{"formula": "rocksalt SrO with 2 Sr replaced by Ba in a supercell of 16 formula units", "case": "one quasi-random cell, stress-free", "xc": "LDA", "remark": "not checked against measurements", "ΔE with respect to 0.875 SrO (rock salt) + 0.125 BaO (rock salt) [meV per formula unit]": 25.3}